- wurtzite ZnO, (10-10)-plane biaxial strain: -1.5%: PBEsol softest optical mode frequency at q = 0 (negative if unstable) 85.49 cm^-1, directionally averaged lattice thermal conductivity κ_L at 300 K 44.74 W m⁻¹ K⁻¹, lattice thermal conductivity perpendicular to the c axis at 300 K 42.83 W m⁻¹ K⁻¹, lattice thermal conductivity in the c direction at 300 K 48.55 W m⁻¹ K⁻¹, directionally averaged lattice thermal conductivity at 300 K without isotope scattering 49.60 W m⁻¹ K⁻¹ [expt.: unstrained ZnO (P63mc): thermal conductivity = 54 W/(m K) (single crystal, along c, 300 K); unstrained ZnO (wurtzite, P63mc): thermal conductivity = 0.54 W/(cm K) (approximate value), thermal conductivity = 60 W/(m K) (in the basal plane)]
- SrPtSi₃ (I4mm, no. 107): PBEsol softest optical mode frequency at q = 0 (negative if unstable) 121.2 cm^-1
- Hg₃S₂Se (Cmc2₁, no. 36): PBEsol softest optical mode frequency at q = 0 (negative if unstable) 22.55 cm^-1, directionally averaged lattice thermal conductivity κ_L at 300 K 0.963 W m⁻¹ K⁻¹, directionally averaged lattice thermal conductivity at 300 K without isotope scattering 0.965 W m⁻¹ K⁻¹
- Sc₈Si₅C (I-4, no. 82): r2SCAN softest optical mode frequency at q = 0 (negative if unstable) 64.99 cm^-1
- ordered PtZr₀.₅Ti₀.₅S₂Se₂ (C2/m, no. 12), at the lattice parameters of Hf₂ZrTiS₄Se₄: r2SCAN+D3(BJ) softest optical mode frequency at q = 0 (negative if unstable) -125.6 cm^-1
- VGaF₆ (R-3, no. 148), at the lattice parameters of NiGaF₆: r2SCAN softest optical mode frequency at q = 0 (negative if unstable) 163.2 cm^-1
- Sn₃Se₄ (Pbam, no. 55): HISS (remark: doubtful: it relaxed to a cell whose proportions differ from the given one's by over 8%) softest optical mode frequency at q = 0 (negative if unstable) 27.33 cm^-1
- CsSrH₂F (P4/mmm, no. 123), at the lattice parameters of CsCaH₂F: r2SCAN+D3(BJ)-ATM softest optical mode frequency at q = 0 (negative if unstable) -40.70 cm^-1, mean high-frequency relative permittivity 3.015, polarization-averaged long-wavelength refractive index 1.736, Δn (n_e − n_o) 0.005
- NbRh₂Zn (P4/mmm, no. 123): HSE06 softest optical mode frequency at q = 0 (negative if unstable) 106.6 cm^-1
- Hf2ZnCd (P4/mmm): PBEsol softest optical mode frequency at q = 0 (negative if unstable) 82.60 cm^-1, ρ_ph(300 K) in the ab plane 20.77 micro-ohm cm, phonon-limited resistivity along the c axis at 300 K 36.08 micro-ohm cm, λ_ep 0.442, 300 K electron mean free path 5.500 nm
- NiSi2 (Fm-3m), -2.25% biaxial strain in the (110) plane, other dimensions held: HSE06 softest optical mode frequency at q = 0 (negative if unstable) 332.2 cm^-1
- LaScPd₂Ga₂ (P-3m1, no. 164): MACE-MPA-0 (machine-learned potential) softest optical mode frequency at q = 0 (negative if unstable) 60.71 cm^-1
- BaCuYSe₃ (P2₁/m, no. 11): PBEsol softest optical mode frequency at q = 0 (negative if unstable) 45.85 cm^-1, directionally averaged lattice thermal conductivity κ_L at 300 K 1.666 W m⁻¹ K⁻¹, directionally averaged lattice thermal conductivity at 300 K without isotope scattering 1.675 W m⁻¹ K⁻¹
- LuSc3In4 (I4/mmm): HSE06 softest optical mode frequency at q = 0 (negative if unstable) 36.29 cm^-1
- Cd₆S₃Se₂Te (P3m1, no. 156): Stillinger-Weber (force field) softest optical mode frequency at q = 0 (negative if unstable) 35.14 cm^-1
- CaF2-type PtGa₂, uniaxial [001] strain of +2%: SevenNet-0 (machine-learned potential) softest optical mode frequency at q = 0 (negative if unstable) 132.4 cm^-1
- TiRu₂Ge (Fm-3m, no. 225), [110]–[001] shear strain: +1.8%: HSE06 softest optical mode frequency at q = 0 (negative if unstable) 203.9 cm^-1
- delta-Pd₂Al₃ (P-3m1, no. 164), at 4.5 GPa: r2SCAN softest optical mode frequency at q = 0 (negative if unstable) 157.5 cm^-1
- GaAl4P5 (R3m): PBEsol softest optical mode frequency at q = 0 (negative if unstable) 63.13 cm^-1, mean high-frequency relative permittivity 8.746, directionally averaged lattice thermal conductivity κ_L at 300 K 43.10 W m⁻¹ K⁻¹, lattice thermal conductivity perpendicular to the c axis at 300 K 51.65 W m⁻¹ K⁻¹, directionally averaged lattice thermal conductivity at 300 K without isotope scattering 43.68 W m⁻¹ K⁻¹, polarization-averaged long-wavelength refractive index 2.957
- IrCu₃ (Pmmm, no. 47): PBEsol softest optical mode frequency at q = 0 (negative if unstable) 97.86 cm^-1, λ_ep 0.387, 300 K electron mean free path 8.588 nm
- Y₂CoGe₃ (Cm, no. 8): PET-OMat-S (machine-learned potential) softest optical mode frequency at q = 0 (negative if unstable) 86.16 cm^-1
- BN (Fmm2, no. 42), [001]–[010] shear strain: +1.8%: BEEF-vdW (remark: doubtful: it relaxed to a cell whose proportions differ from the given one's by over 8%) softest optical mode frequency at q = 0 (negative if unstable) 764.8 cm^-1
- C₃BrN (P2₁/m, no. 11), at 1 GPa: HSE06+D3 softest optical mode frequency at q = 0 (negative if unstable) 37.85 cm^-1
- AgSn2 (Fm-3m): PBEsol softest optical mode frequency at q = 0 (negative if unstable) 95.61 cm^-1
- beta-TeO₃, uniaxial [0001] strain of +3%: PBEsol softest optical mode frequency at q = 0 (negative if unstable) 189.9 cm^-1, directionally averaged lattice thermal conductivity κ_L at 300 K 46.40 W m⁻¹ K⁻¹, lattice thermal conductivity perpendicular to the c axis at 300 K 38.87 W m⁻¹ K⁻¹, lattice thermal conductivity in the c direction at 300 K 61.48 W m⁻¹ K⁻¹, directionally averaged lattice thermal conductivity at 300 K without isotope scattering 47.99 W m⁻¹ K⁻¹
- Sn₄PbGeSi₂ (Cm, no. 8), (001)-plane biaxial strain: -1.5%: PBEsol softest optical mode frequency at q = 0 (negative if unstable) 16.33 cm^-1
- 1T-TiTe₂ (P-3m1, no. 164): r2SCAN+D3(BJ) softest optical mode frequency at q = 0 (negative if unstable) 103.9 cm^-1
- HgSb₂Se₂Cl₂ (C2/m, no. 12), (001)-plane biaxial strain: +0.8%: PBEsol softest optical mode frequency at q = 0 (negative if unstable) 20.03 cm^-1
- ordered Mg₀.₅Hg₀.₅S (C2/m, no. 12): PBEsol softest optical mode frequency at q = 0 (negative if unstable) 26.53 cm^-1, mean high-frequency relative permittivity 6.768, directionally averaged lattice thermal conductivity κ_L at 300 K 3.360 W m⁻¹ K⁻¹, directionally averaged lattice thermal conductivity at 300 K without isotope scattering 3.383 W m⁻¹ K⁻¹, polarization-averaged long-wavelength refractive index 2.602
- Co₄NiPtGa₆ (I4/mmm, no. 139), at 5 GPa: PET-OMat-S (machine-learned potential) softest optical mode frequency at q = 0 (negative if unstable) 55.06 cm^-1
- Pb₂InO₃F (P4/nmm, no. 129): SevenNet-0 (machine-learned potential) softest optical mode frequency at q = 0 (negative if unstable) -136.8 cm^-1
- Al₄NP₂Sb (P3m1, no. 156): r2SCAN softest optical mode frequency at q = 0 (negative if unstable) 54.39 cm^-1